formula; symmetry; theory; result
tetragonal SrCaIr₂Si₂; P4mm, tetragonal; r2SCAN; "EFG V_zz (Sr) -4.76 ×10²¹ V/m²; asymmetry parameter of the electric field gradient at Sr 0.00; absolute value of the nuclear quadrupole coupling constant of strontium 35.1 MHz; highest NQR transition frequency for Sr 5.85 MHz; EFG V_zz (Ca) -1.07 ×10²¹ V/m²; asymmetry parameter of the electric field gradient at Ca 0.00"
LaMnInSe3; Cmcm; r2SCAN+rVV10; "absolute value of the nuclear quadrupole coupling constant of manganese 25.5 MHz; highest NQR transition frequency for Mn 7.37 MHz; EFG V_zz (In) -1.80 ×10²¹ V/m²; asymmetry parameter of the electric field gradient at In 0.81; absolute value of the nuclear quadrupole coupling constant of indium 33.6 MHz; highest NQR transition frequency for In 5.29 MHz"